## AlIrV₂O₈ (C2/m, #12), (11-2)-oriented surface, on: cation
r2SCAN+U results
E_ads(H₂O) on a metal or metalloid ion: -1.46 eV
E_ads(NH₃) on a metal or metalloid ion: -2.41 eV
adsorption energy difference (H₂O minus NH₃) at a metal or metalloid cation site: 0.95 eV

## CoGa₅O₉ (P-3, #147), (0001)-oriented surface
r²SCAN results
remark: with the H2O split
E_ads(H₂O) on a metal or metalloid ion: -1.20 eV
adsorption energy difference (H₂O minus NH₃) at a metal or metalloid cation site: 0.19 eV